DFT results

1. CaMgSi [Pnma]: r²SCAN crystal density 2.24 g/cc, energy relative to competing phases -80 meV atom⁻¹, cohesive energy (E$_{coh}$) 3.32 eV atom⁻¹
2. Hf$_6$CN$_2$ [P$\bar{3}$1m, No. 162]: r²SCAN E$_{form}$ -1.2 eV atom⁻¹
3. Pr4RuAg [F-43m]: r²SCAN+rVV10 (remark: 4f moments left out) total magnetic moment per atom 0.0 μ_B/atom
4. In-Sn-Bi compound In$_4$SnBi$_4$ [I4/m, No. 87]: r²SCAN+rVV10 E$_{form}$ 0.1 eV atom⁻¹